## spinel ZnIn₂O₄ (Fd3̄m, no. 227), Zn interstitial, growth conditions giving the lowest defect formation energy
r2SCAN with HSE06 band edges results
remark: further charges may be stable
formation energy with the Fermi level at midgap: -1.16 eV

## CaF2 (Fm-3m), Mg on Ca's site, in the growth that favours it most
r2SCAN with HSE06 band edges results
remark: further charges may be stable
formation energy with the Fermi level at midgap: 0.86 eV

## monoclinic Ca₃Ge₂As₄ (P2₁/c, no. 14), Ca monovacancy, Wyckoff position 4e (0.26, 0.06, 0.51), at the chemical potential limit most favorable to the defect
r2SCAN with HSE06 band edges results
remark: further charges may be stable
formation energy with the Fermi level at midgap: 1.54 eV

## tetragonal BeAl₂SiN₄ (I4̄2m, no. 121), Be monovacancy, growth conditions giving the lowest defect formation energy
r2SCAN with HSE06 band edges results
formation energy with the Fermi level at midgap: 4.40 eV

## hexagonal CuAuGa₂O₄ (P6̄m2, no. 187), O interstitial, growth conditions giving the lowest defect formation energy
r2SCAN with HSE06 band edges results
remark: further charges may be stable
formation energy with the Fermi level at midgap: 1.36 eV

## monoclinic CaLaGa₃S₇ (P2₁, no. 4), Y substitutional on Ca, growth conditions giving the lowest defect formation energy
r2SCAN with HSE06 band edges results
formation energy with the Fermi level at midgap: 0.07 eV

## tetragonal MgCdSi₂P₄ (I4̄, no. 82), Mg antisite on the Cd site, growth conditions giving the lowest defect formation energy
r2SCAN with HSE06 band edges results
formation energy with the Fermi level at midgap: -0.04 eV

## rhombohedral GaS (R3̄m, no. 166), S monovacancy, growth conditions giving the lowest defect formation energy
r2SCAN+rVV10 with HSE06 band edges results
formation energy with the Fermi level at midgap: 1.64 eV

## K3Sm(PO4)2 (P21/m), O vacancy, site 2e at 0.94 0.25 0.9, in the growth that favours it most
r2SCAN with HSE06 band edges results
remark: further charges may be stable; By its imaginary polar vibration the perfect crystal would distort at 0 K, and these numbers are for the undistorted form
formation energy with the Fermi level at midgap: 0.79 eV

## β-BiNbO₄, Pb substitutional on Bi, Wyckoff position 2i (0.27, 0.12, 0.63), at the chemical potential limit that most favours the defect
r2SCAN with HSE06 band edges results
formation energy with the Fermi level at midgap: 0.20 eV

## HgCdS2 (Pna21), Li on Hg's site, in the growth that favours it most
r2SCAN+rVV10 with HSE06 band edges results
remark: further charges may be stable
formation energy with the Fermi level at midgap: 0.34 eV

## tetragonal NaPrO₂ (I4₁/amd, no. 141), Na interstitial, growth conditions giving the lowest defect formation energy
r2SCAN with HSE06 band edges results
remark: further charges may be stable
formation energy with the Fermi level at midgap: -0.02 eV